DFT results

C49 ZrSi2(021) on monoclinic Nb6C5(021) by r2SCAN+rVV10 => work of separation 2.56 J/m², shortest distance across 1.88 Å, contact potential 1.37 eV
cubic TbHg(110) on tetragonal K2HgO2(110) by r2SCAN+rVV10 (remark: this method failed a lab check: work of separation) => work of separation 2.75 J/m²
Ag(111) on B-ended ScB2(11−21) (aluminium diboride structure) by r2SCAN+rVV10 => work of separation 2.54 J/m², work of adhesion (at most twice the metal's surface energy) 2.48 J/m², contact angle 0 degrees, spacing 1.62 Å
anosovite-type Ta3N5(001) on orthorhombic Sr2Si(001) by r2SCAN+rVV10 => work of separation 1.89 J/m², shortest distance across 1.99 Å, interface dipole 0.41 eV
hexagonal Be(0001) on orthorhombic AlGaN2(010) [wurtzite (10-10)] by r2SCAN+rVV10 (remark: this method failed a lab check: work of separation) => work of separation 1.95 J/m²
tetragonal NbPd3(112) on orthorhombic ScAlN2(010) [wurtzite (10-10)] by r2SCAN+rVV10 (remark: this method failed a lab check: work of separation) => work of separation 2.89 J/m²
Al(111)/KBr(110) (rock salt structure) interface by r2SCAN+rVV10 (remark: this method failed a lab check: a work of adhesion's change between two substrates) => work of separation 0.31 J/m², work of adhesion (at most twice the metal's surface energy) 0.31 J/m², contact angle 134 degrees
M-GdNbO4(010) on cubic ZrO2(110) by r2SCAN+rVV10 => work of separation 1.62 J/m², shortest distance across 2.16 Å, interface dipole 0.69 eV
orthorhombic TiGe2(111) on rhombohedral Y2C(0001) by r2SCAN+rVV10 => work of separation 2.66 J/m², shortest distance across 2.83 Å, contact potential 0.46 eV
P-3m1 CaMg2Bi2(0001) on P63/mmc CaIn2P2(0001) by r2SCAN+rVV10 => work of separation 1.10 J/m², shortest distance across 2.81 Å, interface dipole -1.11 eV
Pm-3n Mo3Si(110) on P63/mmc Zr(0001) by r2SCAN+rVV10 => work of separation 4.51 J/m², shortest distance across 2.54 Å, contact potential -0.32 eV
cubic Y2O3(110) on cubic ZrO2(110) by r2SCAN+rVV10 => work of separation 3.21 J/m², shortest distance across 2.10 Å, interface dipole -1.04 eV
tetragonal Sn(110) on rhombohedral AgScO2(0001) by r2SCAN+rVV10 (remark: this method failed a lab check: work of separation) => work of separation 1.89 J/m²
cubic ScAl3(100) on monoclinic In6S7(101) by r2SCAN+rVV10 (remark: this method failed a lab check: work of separation) => work of separation 1.26 J/m²
AgMg(110)/Sr2TiO4(001) (K2NiF4 structure) interface by r2SCAN+rVV10 (remark: this method failed a lab check: a work of adhesion's change between two substrates) => work of separation 1.03 J/m², work of adhesion (at most twice the metal's surface energy) 1.03 J/m², contact angle 93 degrees
Au(111)/C(110) (diamond structure) interface by r2SCAN+rVV10 (remark: this method failed its lab check) => work of separation 1.93 J/m², work of adhesion (at most twice the metal's surface energy) 1.93 J/m², contact angle 55 degrees [experimental value: Au on C (diamond): work of adhesion = 0.12 J/m² (liquid metal, contact angle)]
I-42d MgSiAs2(101) on I-42d AgInS2(101), fit 2 by r2SCAN+rVV10 => work of separation 1.23 J/m², shortest distance across 2.12 Å, interface dipole -1.40 eV
V(110)/Ti2N(101) (anti-rutile structure) interface by r2SCAN+rVV10 => work of separation 3.99 J/m², work of adhesion (at most twice the metal's surface energy) 3.99 J/m², contact angle 69 degrees, spacing 1.70 Å
tetragonal Ba2HfS4(101) on rhombohedral LiTaO3(11-20) by r2SCAN+rVV10 => work of separation 1.25 J/m², shortest distance across 2.04 Å, interface dipole -0.80 eV
trigonal Ti3O(10-10) on cubic ZnS(110) by r2SCAN+rVV10 (remark: this method failed a lab check: work of separation) => work of separation 2.29 J/m²
P-3m1 Sc2C(0001) on Pnma GeS(100) by r2SCAN+rVV10 (remark: this method failed a lab check: work of separation) => work of separation 2.78 J/m²
monoclinic In6S7(001) on orthorhombic MgB4(100) by r2SCAN+rVV10 => work of separation 0.55 J/m², shortest distance across 1.97 Å
Ir(111) on MgWO4(010) (wolframite structure) by r2SCAN+rVV10 (remark: this method failed a lab check: a work of adhesion's change between two substrates) => work of separation 0.87 J/m², work of adhesion (at most twice the metal's surface energy) 0.87 J/m², contact angle 134 degrees
I4/mmm Ba2PbO4(001) on R-3m KNdTe2(10-14) by r2SCAN+rVV10 => work of separation 0.70 J/m², shortest distance across 2.12 Å, interface dipole -2.69 eV
rhombohedral Ba3W2O9(11-23) on orthorhombic Na2PtO2(001) by r2SCAN+rVV10 => work of separation 0.68 J/m², shortest distance across 2.13 Å, interface dipole 0.75 eV
tetragonal SnF4(001) on tetragonal Ga2AsP(001) [zincblende (100)] by r2SCAN+rVV10 => work of separation 0.57 J/m², shortest distance across 2.08 Å, interface dipole 1.77 eV
tetragonal NbP(101) on ζ-Fe2N-type W2C(111) by r2SCAN+rVV10 => work of separation 4.08 J/m², shortest distance across 2.34 Å, contact potential 1.15 eV
γ-Li3PO4(101) on zircon-type NbBO4(100) by r2SCAN+rVV10 => work of separation 1.32 J/m², shortest distance across 1.79 Å, interface dipole -1.19 eV
orthorhombic La2TiO5(001) on cubic LaN(100) by r2SCAN+rVV10 => work of separation 1.62 J/m², shortest distance across 1.96 Å, interface dipole -0.03 eV
Ag(111)/Bi2O3(−101) (bismite structure) interface by r2SCAN+rVV10 (remark: this method failed a lab check: a work of adhesion's change between two substrates) => work of separation 0.64 J/m², work of adhesion (at most twice the metal's surface energy) 0.64 J/m², contact angle 119 degrees
R-3m Bi2Se3(0001) on R-3m Sb2Te3(0001) by r2SCAN+rVV10 => work of separation 0.33 J/m², shortest distance across 3.72 Å, interface dipole 0.34 eV
hexagonal BN(0001) on orthorhombic CaNb2O4(011) by r2SCAN+rVV10 => work of separation 0.63 J/m², shortest distance across 2.46 Å, interface dipole -0.19 eV